DFT results

| formula | symmetry | system | theory | result |
|---|---|---|---|---|
| Ge6 Mo3 Si2 Ta1 | Pm | - | HSE06 | density of states within about 0.4 eV of the Fermi energy 0.164 states/eV per atom |
| Cu1 Ni1 Te1 | P4/nmm | (001) face, 17.3 Å thick film | PET-OMat-S (machine-learned potential) | specific surface energy 0.4 J/m2 |